formula	case	functional	electron affinity [eV]
Ca2MnBr6	substitutional Te on the Br site (TeBr) (next to 2 Ca and 1 Mn) in a sheet, substituted fraction x = 1/18	DFT-LDA	6.03